vdW-DF-cx run on CdRb2F6 [Fm-3m] (remark: doubtful: a missing or small moment may come from starting with too little spin, or none) finished: computed band gap = 0.00 eV